Calculated properties

## Y-Ir-Ni compound Y$_2$IrNi in Fm$\bar{3}$m, neutral Y vacancy, simulation box of 32 atoms
mBEEF results
electronic DOS in a window of about ±0.4 eV centered on the Fermi energy: 0.516 states/eV per atom

## indium sulfide (In$_3$S$_4$) in Fd$\bar{3}$m
DFT-LDA results
electronic DOS in a window of about ±0.4 eV centered on the Fermi energy: 0.327 states/eV per atom

## Hf$_2$CSn in R$\bar{3}$m, neutral C vacancy, simulation box of 28 atoms
r2SCAN meta-GGA results
remark: doubtful: the average over energy may be far from the value at the Fermi level itself, and can even change the other way
electronic DOS in a window of about ±0.4 eV centered on the Fermi energy: 0.421 states/eV per atom

## Hf-Ir-Rh compound Hf$_6$Ir$_5$Rh in P$\bar{1}$, neutral Ir vacancy (next to 8 Hf, 4 Ir and 2 Rh), simulation box of 24 atoms
HSE06 hybrid DFT results
electronic DOS in a window of about ±0.4 eV centered on the Fermi energy: 0.393 states/eV per atom

## Ni-Ag-Pd-Sn compound Ni$_4$AgPdSn$_8$ in C2/m
r2SCAN+rVV10 results
electronic DOS in a window of about ±0.4 eV centered on the Fermi energy: 0.329 states/eV per atom
excess enthalpy over a mechanical mixture of R$\bar{3}$m Ni$_2$AgSn$_4$ and R$\bar{3}$m Ni$_2$PdSn$_4$: -0.206 meV atom⁻¹

## Bi$_3$Se$_3$O in P6$_3$/m, neutral Bi antisite on the Se site, simulation box of 28 atoms
vdW-DF3-opt2 results
remark: doubtful
electronic DOS in a window of about ±0.4 eV centered on the Fermi energy: 0.289 states/eV per atom

## TaMoS2Te2 in P3m1, Se substituting for S (site 2 of 4), 1 in 12
DFT (PBEsol) results
electronic DOS in a window of about ±0.4 eV centered on the Fermi energy: 0.548 states/eV per atom
total spin magnetic moment of the cell: 0.000 μB
largest atomic spin magnetic moment: 0.000 μB

## antiperovskite Ti$_3$TlC
HSEsol results
electronic DOS in a window of about ±0.4 eV centered on the Fermi energy: 0.515 states/eV per atom
isotropic shear modulus μ (Hill approximation): 98.85 GPa
VRH Young's modulus: 249.8 GPa
elastic stiffness c11: 339.3 GPa
elastic stiffness c12: 94.30 GPa
elastic stiffness c44: 85.61 GPa

## iron bismuth oxide (FeBiO$_4$) in Cmmm
DFT (PBEsol) results
electronic DOS in a window of about ±0.4 eV centered on the Fermi energy: 0.452 states/eV per atom
spin polarization near the Fermi level: -42.38 %
largest atomic spin magnetic moment: 2.201 μB

## Y-Nb-Fe compound YNb$_2$Fe$_2$ in I4/mmm, neutral N interstitial, simulation box of 25 atoms
DFT (PBEsol) results
electronic DOS in a window of about ±0.4 eV centered on the Fermi energy: 0.771 states/eV per atom

## Ru-Pt compound Ru$_2$Pt$_3$ in R$\bar{3}$m, Pt-site Pd (next to 12 Pt), sublattice concentration 1/21
HSE06 hybrid DFT results
electronic DOS in a window of about ±0.4 eV centered on the Fermi energy: 0.819 states/eV per atom

## W-Mo compound W$_3$Mo in P4/mmm
r2SCAN+D3(BJ)-ATM results
electronic DOS in a window of about ±0.4 eV centered on the Fermi energy: 0.452 states/eV per atom

## Fe-Co-Ni compound Fe$_3$CoNi$_8$ in Cmmm, neutral Fe vacancy (next to 1 Co and 11 Ni), simulation box of 24 atoms
r2SCAN meta-GGA results
electronic DOS in a window of about ±0.4 eV centered on the Fermi energy: 0.590 states/eV per atom
spin polarization near the Fermi level: -52.53 %
total spin magnetic moment of the cell: 29.78 μB
largest atomic spin magnetic moment: 3.129 μB

## Si$_4$C$_3$Ge in Pmn2$_1$
OFR2 results
electronic DOS in a window of about ±0.4 eV centered on the Fermi energy: 0.124 states/eV per atom

## Zr-Ir-Ni compound Zr$_2$Ir$_3$Ni$_3$ in Pmmm
DFT-LDA results
electronic DOS in a window of about ±0.4 eV centered on the Fermi energy: 0.826 states/eV per atom

## Ti-Ir compound Ti$_4$Ir$_3$ in P$\bar{1}$, neutral Ir vacancy (site 2 of 3), simulation box of 28 atoms
r2SCAN+SOC results
electronic DOS in a window of about ±0.4 eV centered on the Fermi energy: 0.730 states/eV per atom